Relaxed structures from a DFT study of SiHCl3 adsorbed on Si-terminated IrSi(011) (axes b < a < c) precovered with 7.6 Cl per nm²

They can include metastable forms and reference structures, such as a clean host or a free molecule. Learned potentials proposed many of the starting structures, and made any amorphous part.

A slab (Cl15HIr48Si49), relaxed in rev-vdW-DF2 with the first 48 atoms held:
113
Lattice="13.176 0 0 -5.5698 11.9409 0 0 0 27.5" pbc="T T F"
Si 6.923 2.416 6
Si -0.296 2.818 6
Si 2.237 5.401 6
Si 8.194 5.803 6
Si -2.449 8.386 6
Si 3.507 8.788 6
Si 6.04 11.371 6
Si -1.179 11.774 6
Ir 0.398 0.6 6.788
Ir 4.62 2.107 6.788
Ir 8.888 3.585 6.788
Ir -0.066 5.092 6.788
Ir 4.201 6.571 6.788
Ir 8.423 8.078 6.788
Ir -0.485 9.556 6.788
Ir 3.737 11.063 6.788
Ir 6.696 0.194 7.05
Ir 10.963 1.672 7.05
Ir 2.009 3.179 7.05
Ir 6.277 4.657 7.05
Ir -2.677 6.164 7.05
Ir 1.59 7.643 7.05
Ir 5.812 9.15 7.05
Ir -3.096 10.628 7.05
Si 2.703 0.961 7.837
Si 8.66 1.364 7.837
Si 11.193 3.947 7.837
Si 3.973 4.349 7.837
Si 6.506 6.932 7.837
Si -0.713 7.334 7.837
Si 1.82 9.917 7.837
Si 7.777 10.319 7.837
Si 12.434 0.724 8.916
Si 5.215 1.126 8.916
Si 7.747 3.709 8.916
Si 0.528 4.111 8.916
Si 3.061 6.694 8.916
Si 9.018 7.096 8.916
Si -1.625 9.68 8.916
Si 4.331 10.082 8.916
Ir 10.131 0.415 9.704
Ir 1.222 1.894 9.704
Ir 5.444 3.401 9.704
Ir 9.712 4.879 9.704
Ir 0.758 6.386 9.704
Ir 5.025 7.864 9.704
Ir -3.929 9.371 9.704
Ir 0.339 10.849 9.704
Ir -1.377 2.971 9.879
Ir 2.832 4.488 9.879
Ir 2.426 8.941 9.88
Ir 6.636 10.457 9.88
Ir 7.524 1.516 9.978
Ir 7.126 5.968 9.98
Ir -1.849 7.487 9.98
Ir -2.247 11.939 9.985
Si 3.524 2.282 10.732
Si 9.504 2.665 10.738
Si -1.186 5.265 10.742
Si 4.83 5.63 10.739
Si 7.329 8.25 10.736
Si 0.132 8.635 10.739
Si 2.617 11.235 10.739
Si -4.542 11.599 10.742
Si 0.124 2.104 11.896
Si 6.097 2.525 11.85
Si 8.648 5.099 11.851
Si 1.412 5.482 11.897
Si 3.928 8.074 11.896
Si -3.276 8.498 11.851
Si -0.725 11.067 11.851
Si 5.218 11.451 11.894
Ir 10.979 1.833 12.453
Ir 2.146 3.26 12.451
Ir 1.606 7.803 12.457
Ir 5.951 9.23 12.453
Ir 6.805 0.307 12.645
Ir 6.333 4.799 12.636
Ir -2.57 6.279 12.647
Ir -3.039 10.769 12.646
Ir -0.512 4.31 12.726
Ir 3.681 5.836 12.722
Ir 3.292 10.279 12.721
Ir 7.485 11.807 12.724
Ir 4.165 1.385 12.855
Ir 8.433 2.874 12.87
Ir 7.971 7.358 12.862
Ir -0.94 8.846 12.87
Si 9.147 0.61 13.61
Si 1.819 1.079 13.615
Si -0.232 6.583 13.617
Si 5.624 7.048 13.614
Si 4.236 3.67 13.657
Si 10.471 3.9 13.67
Si 8.041 9.642 13.664
Si 1.099 9.872 13.669
Cl 5.539 0.63 14.733
Cl 7.16 3.826 14.74
Cl 9.355 6.61 14.744
Cl -2.211 9.781 14.746
Cl 9.52 0.397 15.634
Cl 1.542 1.286 15.651
Cl 10.709 3.784 15.72
Cl 4.028 3.853 15.704
Cl 0.083 6.406 15.651
Cl 5.341 7.244 15.651
Cl 1.351 9.773 15.72
Cl 7.83 9.824 15.711
H 7.266 1.873 16.819
Cl 4.886 1.056 18.248
Si 6.706 1.992 18.176
Cl 6.481 3.971 18.645
Cl 7.979 1.108 19.509

A slab (Cl15HIr48Si49), relaxed in rev-vdW-DF2 with the first 48 atoms held:
113
Lattice="13.176 0 0 -5.5698 11.9409 0 0 0 27.5" pbc="T T F"
Si 6.923 2.416 6
Si -0.296 2.818 6
Si 2.237 5.401 6
Si 8.194 5.803 6
Si -2.449 8.386 6
Si 3.507 8.788 6
Si 6.04 11.371 6
Si -1.179 11.774 6
Ir 0.398 0.6 6.788
Ir 4.62 2.107 6.788
Ir 8.888 3.585 6.788
Ir -0.066 5.092 6.788
Ir 4.201 6.571 6.788
Ir 8.423 8.078 6.788
Ir -0.485 9.556 6.788
Ir 3.737 11.063 6.788
Ir 6.696 0.194 7.05
Ir 10.963 1.672 7.05
Ir 2.009 3.179 7.05
Ir 6.277 4.657 7.05
Ir -2.677 6.164 7.05
Ir 1.59 7.643 7.05
Ir 5.812 9.15 7.05
Ir -3.096 10.628 7.05
Si 2.703 0.961 7.837
Si 8.66 1.364 7.837
Si 11.193 3.947 7.837
Si 3.973 4.349 7.837
Si 6.506 6.932 7.837
Si -0.713 7.334 7.837
Si 1.82 9.917 7.837
Si 7.777 10.319 7.837
Si 12.434 0.724 8.916
Si 5.215 1.126 8.916
Si 7.747 3.709 8.916
Si 0.528 4.111 8.916
Si 3.061 6.694 8.916
Si 9.018 7.096 8.916
Si -1.625 9.68 8.916
Si 4.331 10.082 8.916
Ir 10.131 0.415 9.704
Ir 1.222 1.894 9.704
Ir 5.444 3.401 9.704
Ir 9.712 4.879 9.704
Ir 0.758 6.386 9.704
Ir 5.025 7.864 9.704
Ir -3.929 9.371 9.704
Ir 0.339 10.849 9.704
Ir -1.377 2.97 9.879
Ir 2.832 4.488 9.878
Ir 2.426 8.94 9.879
Ir 6.636 10.457 9.879
Ir 7.524 1.516 9.977
Ir 7.126 5.968 9.981
Ir -1.849 7.487 9.98
Ir -2.247 11.939 9.986
Si 3.523 2.283 10.73
Si 9.504 2.665 10.738
Si -1.186 5.265 10.742
Si 4.831 5.629 10.74
Si 7.328 8.25 10.735
Si 0.133 8.634 10.738
Si 2.619 11.235 10.738
Si -4.542 11.599 10.742
Si 6.096 2.525 11.85
Si -0.728 11.064 11.85
Si 0.124 2.103 11.896
Si 8.647 5.097 11.852
Si 1.412 5.48 11.897
Si 3.927 8.072 11.897
Si -3.277 8.496 11.851
Si 5.217 11.449 11.895
Ir 10.978 1.831 12.453
Ir 2.146 3.258 12.45
Ir 1.605 7.801 12.456
Ir 5.951 9.228 12.453
Ir 6.804 0.306 12.638
Ir 6.333 4.797 12.639
Ir -2.57 6.277 12.646
Ir -3.041 10.767 12.646
Ir -0.513 4.309 12.725
Ir 3.681 5.834 12.723
Ir 3.291 10.278 12.72
Ir 7.484 11.806 12.724
Ir 4.163 1.381 12.85
Ir 8.432 2.872 12.869
Ir 7.97 7.356 12.861
Ir -0.941 8.845 12.869
Si 9.144 0.609 13.61
Si 1.819 1.078 13.615
Si -0.233 6.582 13.617
Si 5.623 7.046 13.615
Si 4.235 3.666 13.658
Si 10.47 3.898 13.669
Si 8.04 9.64 13.663
Si 1.099 9.868 13.668
Cl 5.536 0.62 14.723
Cl 7.161 3.819 14.743
Cl 9.354 6.608 14.743
Cl -2.212 9.779 14.746
Cl 9.5 0.405 15.638
Cl 1.541 1.284 15.651
Cl 4.036 3.84 15.708
Cl 10.711 3.783 15.719
Cl 0.081 6.406 15.65
Cl 5.338 7.244 15.651
Cl 1.348 9.772 15.719
Cl 7.83 9.822 15.711
H 7.152 1.833 16.838
Cl 4.778 0.824 18.158
Si 6.581 1.797 18.195
Cl 6.311 3.71 18.866
Cl 7.861 0.798 19.437

A slab (Cl15HIr48Si49), relaxed in rev-vdW-DF2 with the first 48 atoms held:
113
Lattice="13.176 0 0 -5.5698 11.9409 0 0 0 27.5" pbc="T T F"
Si 6.923 2.416 6
Si -0.296 2.818 6
Si 2.237 5.401 6
Si 8.194 5.803 6
Si -2.449 8.386 6
Si 3.507 8.788 6
Si 6.04 11.371 6
Si -1.179 11.774 6
Ir 0.398 0.6 6.788
Ir 4.62 2.107 6.788
Ir 8.888 3.585 6.788
Ir -0.066 5.092 6.788
Ir 4.201 6.571 6.788
Ir 8.423 8.078 6.788
Ir -0.485 9.556 6.788
Ir 3.737 11.063 6.788
Ir 6.696 0.194 7.05
Ir 10.963 1.672 7.05
Ir 2.009 3.179 7.05
Ir 6.277 4.657 7.05
Ir -2.677 6.164 7.05
Ir 1.59 7.643 7.05
Ir 5.812 9.15 7.05
Ir -3.096 10.628 7.05
Si 2.703 0.961 7.837
Si 8.66 1.364 7.837
Si 11.193 3.947 7.837
Si 3.973 4.349 7.837
Si 6.506 6.932 7.837
Si -0.713 7.334 7.837
Si 1.82 9.917 7.837
Si 7.777 10.319 7.837
Si 12.434 0.724 8.916
Si 5.215 1.126 8.916
Si 7.747 3.709 8.916
Si 0.528 4.111 8.916
Si 3.061 6.694 8.916
Si 9.018 7.096 8.916
Si -1.625 9.68 8.916
Si 4.331 10.082 8.916
Ir 10.131 0.415 9.704
Ir 1.222 1.894 9.704
Ir 5.444 3.401 9.704
Ir 9.712 4.879 9.704
Ir 0.758 6.386 9.704
Ir 5.025 7.864 9.704
Ir -3.929 9.371 9.704
Ir 0.339 10.849 9.704
Ir -1.376 2.971 9.88
Ir 2.833 4.486 9.879
Ir 2.428 8.941 9.879
Ir 6.635 10.456 9.88
Ir 7.525 1.518 9.98
Ir 7.125 5.967 9.98
Ir -1.848 7.489 9.985
Ir -2.249 11.937 9.979
Si 3.526 2.277 10.738
Si 9.507 2.666 10.736
Si -1.186 5.265 10.742
Si 4.831 5.628 10.742
Si 7.328 8.248 10.739
Si 0.137 8.636 10.732
Si 2.619 11.236 10.738
Si -4.542 11.599 10.739
Si 0.123 2.106 11.894
Si 6.093 2.53 11.851
Si 8.644 5.101 11.851
Si 1.413 5.48 11.896
Si 3.929 8.074 11.897
Si -3.281 8.499 11.851
Si -0.731 11.071 11.85
Si 5.215 11.451 11.896
Ir 10.977 1.832 12.453
Ir 2.148 3.262 12.453
Ir 1.605 7.801 12.451
Ir 5.951 9.231 12.457
Ir 6.801 0.306 12.636
Ir 6.335 4.803 12.647
Ir -2.573 6.276 12.646
Ir -3.04 10.774 12.646
Ir -0.512 4.311 12.724
Ir 3.681 5.836 12.726
Ir 3.291 10.281 12.722
Ir 7.482 11.806 12.721
Ir 4.168 1.394 12.87
Ir 8.427 2.872 12.862
Ir 7.972 7.365 12.869
Ir -0.947 8.838 12.855
Si 9.138 0.613 13.614
Si 1.814 1.084 13.61
Si -0.233 6.583 13.615
Si 5.623 7.05 13.617
Si 4.237 3.674 13.67
Si 10.467 3.9 13.664
Si 8.04 9.647 13.669
Si 1.094 9.868 13.657
Cl 5.57 0.644 14.739
Cl 7.164 3.809 14.744
Cl 9.358 6.609 14.746
Cl -2.212 9.764 14.734
Cl 1.46 1.334 15.633
Cl 9.435 0.439 15.651
Cl 4.031 3.841 15.72
Cl 10.722 3.785 15.711
Cl 0.072 6.419 15.651
Cl 5.329 7.261 15.651
Cl 1.347 9.757 15.704
Cl 7.844 9.833 15.719
H -1.82 11.87 16.811
Si -1.462 11.429 18.17
Cl -1.526 9.384 18.262
Cl 5.994 0.139 18.618
Cl 2.771 0.271 19.504

A slab (Cl15HIr48Si49), relaxed in rev-vdW-DF2 with the first 48 atoms held:
113
Lattice="13.176 0 0 -5.5698 11.9409 0 0 0 27.5" pbc="T T F"
Si 6.923 2.416 6
Si -0.296 2.818 6
Si 2.237 5.401 6
Si 8.194 5.803 6
Si -2.449 8.386 6
Si 3.507 8.788 6
Si 6.04 11.371 6
Si -1.179 11.774 6
Ir 0.398 0.6 6.788
Ir 4.62 2.107 6.788
Ir 8.888 3.585 6.788
Ir -0.066 5.092 6.788
Ir 4.201 6.571 6.788
Ir 8.423 8.078 6.788
Ir -0.485 9.556 6.788
Ir 3.737 11.063 6.788
Ir 6.696 0.194 7.05
Ir 10.963 1.672 7.05
Ir 2.009 3.179 7.05
Ir 6.277 4.657 7.05
Ir -2.677 6.164 7.05
Ir 1.59 7.643 7.05
Ir 5.812 9.15 7.05
Ir -3.096 10.628 7.05
Si 2.703 0.961 7.837
Si 8.66 1.364 7.837
Si 11.193 3.947 7.837
Si 3.973 4.349 7.837
Si 6.506 6.932 7.837
Si -0.713 7.334 7.837
Si 1.82 9.917 7.837
Si 7.777 10.319 7.837
Si 12.434 0.724 8.916
Si 5.215 1.126 8.916
Si 7.747 3.709 8.916
Si 0.528 4.111 8.916
Si 3.061 6.694 8.916
Si 9.018 7.096 8.916
Si -1.625 9.68 8.916
Si 4.331 10.082 8.916
Ir 10.131 0.415 9.704
Ir 1.222 1.894 9.704
Ir 5.444 3.401 9.704
Ir 9.712 4.879 9.704
Ir 0.758 6.386 9.704
Ir 5.025 7.864 9.704
Ir -3.929 9.371 9.704
Ir 0.339 10.849 9.704
Ir -1.376 2.971 9.88
Ir 2.832 4.486 9.88
Ir 2.428 8.942 9.879
Ir 6.635 10.456 9.879
Ir 7.525 1.518 9.983
Ir 7.125 5.967 9.981
Ir -1.848 7.488 9.985
Ir -2.248 11.937 9.976
Si 3.526 2.276 10.738
Si 9.508 2.665 10.736
Si -1.186 5.265 10.742
Si 4.831 5.628 10.742
Si 7.327 8.249 10.737
Si 0.136 8.636 10.733
Si 2.618 11.236 10.741
Si -4.543 11.601 10.737
Si -0.729 11.07 11.849
Si 0.124 2.104 11.896
Si 6.093 2.528 11.852
Si 8.645 5.099 11.851
Si 1.413 5.479 11.896
Si 3.928 8.074 11.897
Si -3.281 8.495 11.85
Si 5.215 11.45 11.897
Ir 10.977 1.831 12.454
Ir 2.148 3.259 12.453
Ir 1.605 7.801 12.451
Ir 5.95 9.23 12.455
Ir 6.799 0.305 12.645
Ir 6.334 4.802 12.645
Ir -2.573 6.275 12.649
Ir -3.039 10.772 12.634
Ir -0.512 4.309 12.723
Ir 3.68 5.835 12.725
Ir 3.29 10.28 12.723
Ir 7.483 11.805 12.721
Ir 4.168 1.392 12.868
Ir 8.427 2.87 12.862
Ir 7.971 7.361 12.865
Ir -0.947 8.838 12.858
Si 9.139 0.612 13.614
Si 1.819 1.078 13.612
Si -0.231 6.581 13.613
Si 5.622 7.049 13.615
Si 4.237 3.673 13.667
Si 10.467 3.9 13.664
Si 8.039 9.644 13.665
Si 1.091 9.87 13.657
Cl 5.551 0.63 14.745
Cl 7.162 3.807 14.743
Cl 9.352 6.609 14.745
Cl -2.217 9.774 14.725
Cl 9.448 0.437 15.65
Cl 1.513 1.294 15.644
Cl 0.097 6.399 15.645
Cl 4.028 3.85 15.716
Cl 10.719 3.791 15.713
Cl 5.333 7.259 15.65
Cl 1.344 9.755 15.71
Cl 7.841 9.828 15.714
Cl -2.473 8.182 17.882
Cl -1.654 11.422 17.93
H 0.131 9.233 18.578
Si -1.287 9.593 18.77
Cl -1.71 9.671 20.768

A slab (Cl15HIr48Si49), relaxed in rev-vdW-DF2 with the first 48 atoms held:
113
Lattice="13.176 0 0 -5.5698 11.9409 0 0 0 27.5" pbc="T T F"
Si 6.923 2.416 6
Si -0.296 2.818 6
Si 2.237 5.401 6
Si 8.194 5.803 6
Si -2.449 8.386 6
Si 3.507 8.788 6
Si 6.04 11.371 6
Si -1.179 11.774 6
Ir 0.398 0.6 6.788
Ir 4.62 2.107 6.788
Ir 8.888 3.585 6.788
Ir -0.066 5.092 6.788
Ir 4.201 6.571 6.788
Ir 8.423 8.078 6.788
Ir -0.485 9.556 6.788
Ir 3.737 11.063 6.788
Ir 6.696 0.194 7.05
Ir 10.963 1.672 7.05
Ir 2.009 3.179 7.05
Ir 6.277 4.657 7.05
Ir -2.677 6.164 7.05
Ir 1.59 7.643 7.05
Ir 5.812 9.15 7.05
Ir -3.096 10.628 7.05
Si 2.703 0.961 7.837
Si 8.66 1.364 7.837
Si 11.193 3.947 7.837
Si 3.973 4.349 7.837
Si 6.506 6.932 7.837
Si -0.713 7.334 7.837
Si 1.82 9.917 7.837
Si 7.777 10.319 7.837
Si 12.434 0.724 8.916
Si 5.215 1.126 8.916
Si 7.747 3.709 8.916
Si 0.528 4.111 8.916
Si 3.061 6.694 8.916
Si 9.018 7.096 8.916
Si -1.625 9.68 8.916
Si 4.331 10.082 8.916
Ir 10.131 0.415 9.704
Ir 1.222 1.894 9.704
Ir 5.444 3.401 9.704
Ir 9.712 4.879 9.704
Ir 0.758 6.386 9.704
Ir 5.025 7.864 9.704
Ir -3.929 9.371 9.704
Ir 0.339 10.849 9.704
Ir -1.377 2.971 9.88
Ir 2.833 4.487 9.879
Ir 2.427 8.941 9.88
Ir 6.635 10.457 9.879
Ir 7.524 1.517 9.98
Ir 7.126 5.968 9.984
Ir -1.849 7.487 9.981
Ir -2.247 11.939 9.983
Si 3.526 2.28 10.734
Si 9.506 2.665 10.738
Si -1.186 5.265 10.741
Si 4.831 5.629 10.742
Si 7.328 8.251 10.735
Si 0.133 8.636 10.738
Si 2.618 11.235 10.741
Si -4.542 11.599 10.74
Si 0.123 2.105 11.895
Si 6.096 2.528 11.851
Si 8.647 5.098 11.852
Si 1.413 5.482 11.896
Si 3.927 8.075 11.896
Si -3.278 8.497 11.851
Si -0.726 11.068 11.852
Si 5.216 11.451 11.897
Ir 10.978 1.831 12.455
Ir 2.148 3.261 12.45
Ir 1.605 7.803 12.455
Ir 5.95 9.23 12.452
Ir 6.803 0.308 12.644
Ir 6.333 4.799 12.646
Ir -2.57 6.278 12.645
Ir -3.039 10.769 12.645
Ir -0.511 4.31 12.724
Ir 3.681 5.836 12.724
Ir 3.291 10.28 12.724
Ir 7.484 11.806 12.722
Ir 4.168 1.388 12.859
Ir 8.431 2.874 12.867
Ir 7.97 7.356 12.859
Ir -0.943 8.844 12.866
Si 9.139 0.613 13.615
Si 1.821 1.079 13.603
Si -0.233 6.583 13.615
Si 5.623 7.05 13.614
Si 4.238 3.671 13.662
Si 10.471 3.899 13.668
Si 8.041 9.64 13.659
Si 1.096 9.871 13.666
Cl 5.551 0.639 14.742
Cl 7.163 3.809 14.745
Cl 9.355 6.609 14.742
Cl -2.211 9.783 14.746
Cl 1.529 1.308 15.636
Cl 0.082 6.405 15.65
Cl 5.333 7.262 15.648
Cl 9.445 0.437 15.65
Cl 10.727 3.782 15.716
Cl 4.029 3.852 15.711
Cl 1.347 9.76 15.715
Cl 7.83 9.826 15.703
Cl 12.124 0.367 18.245
H 1.344 1.887 18.802
Cl -3.583 11.008 18.754
Si 0.729 0.612 19.219
Cl 0.401 0.637 21.235
